With SevenNet-0 (machine-learned potential), we obtain for monoclinic TiSiN2O in Cm a formation energy per atom of -1.75 eV atom⁻¹. Calculations on tetragonal ordered Mg0.75Zn0.25S in P4/mmm with RPBE (remark: doubtful: it includes the strain energy of another functional's geometry) yield a formation energy per atom of -1.17 eV atom⁻¹. Calculations on Co3NiSi2 in Pm with PBEsol yield a formation energy per atom of -0.56 eV atom⁻¹. Calculations on hexagonal TaNb5N6 in P-62m with RPBE (remark: doubtful: it includes the strain energy of another functional's geometry) yield a formation energy per atom of -1.19 eV atom⁻¹. Calculations on trigonal HfSSe in P3m1 with PET-MAD-S 1.6+D3(BJ) (machine-learned potential) yield a formation energy per atom of -1.72 eV atom⁻¹. Calculations on hexagonal niobium disilicide with LDA (remark: doubtful: it includes the strain energy of another functional's geometry) yield a formation energy per atom of -0.63 eV atom⁻¹. Experimentally, it has a formation enthalpy of -32.1 kcal/mol (298 K). With SevenNet-l3i5 (machine-learned potential), we obtain for Ti7NbC4 in R3m a formation energy per atom of -0.68 eV atom⁻¹. With MACE-MPA-0 (machine-learned potential), we obtain for alpha-trigermanium tetranitride a formation energy per atom of -0.11 eV atom⁻¹. As measured, Ge3N4 (phase not stated) has a formation enthalpy of -15.1 kcal/mol (298 K). With PBEsol, we obtain for L10 NiCu in P4/mmm a formation energy per atom of 0.05 eV atom⁻¹. With PET-OMat-S (machine-learned potential), we obtain for tetragonal MoFeCuMg in P4mm a formation energy per atom of 0.28 eV atom⁻¹. Calculations on YMn6Si4Ge2 in P6/mmm with PBE yield a formation energy per atom of -0.41 eV atom⁻¹. With PBEsol, we obtain for monoclinic PbSi2CGe2 in Cm a formation energy per atom of 0.46 eV atom⁻¹. With PBEsol, we obtain for trigonal B6P5N in P31m (remark: doubtful: it includes the strain energy of another functional's geometry) a formation energy per atom of -0.44 eV atom⁻¹. With optB86b-vdW, we obtain for a 2D form of 2H-tantalum disulphide (1-layer-thick film) (remark: doubtful: it includes the strain energy of another functional's geometry) a formation energy per atom of -1.14 eV atom⁻¹. With PBE, we obtain for vacancy-ordered double perovskite rubidium hexabromostannate(IV) in Fm-3m (remark: doubtful: it includes the strain energy of another functional's geometry) a formation energy per atom of -1.31 eV atom⁻¹. Calculations on a 2D form of Mo3SeS5 with PET-MAD-S 1.6 (machine-learned potential) yield a formation energy per atom of -0.95 eV atom⁻¹. With PET-OMat-S (machine-learned potential), we obtain for Cd5HgS3Te3 in P3m1 a formation energy per atom of -0.43 eV atom⁻¹. Calculations on trigonal TiMo3C2N2 in P3m1 with MACE-MPA-0 (machine-learned potential) yield a formation energy per atom of -0.39 eV atom⁻¹. Calculations on SiS2 in P3221 with PBEsol yield a formation energy per atom of -0.56 eV atom⁻¹. When SiS2 (Ibam) is measured, the formation enthalpy is -250.6 kJ/mol (298 K). Calculations on Pb2ZrTiO6 in I4mm with MS2 (remark: doubtful: it includes the strain energy of another functional's geometry) yield a formation energy per atom of -2.42 eV atom⁻¹. With rSCAN, we obtain for orthorhombic In4AlGaP4As2 in C222 (remark: doubtful: it includes the strain energy of another functional's geometry) a formation energy per atom of -0.44 eV atom⁻¹. With LDA, we obtain for monoclinic Sr2PbSnO6 in C2/m (remark: doubtful: it includes the strain energy of another functional's geometry) a formation energy per atom of -2.30 eV atom⁻¹. Calculations on half-Heusler lithium zinc phosphide with WC yield a formation energy per atom of -0.50 eV atom⁻¹. With r²SCAN+D3(BJ), we obtain for rhombohedral dibismuth triselenide (remark: doubtful: it includes the strain energy of another functional's geometry) a formation energy per atom of -0.44 eV atom⁻¹. As measured, it has a formation enthalpy of -140.2 kJ/mol (298 K).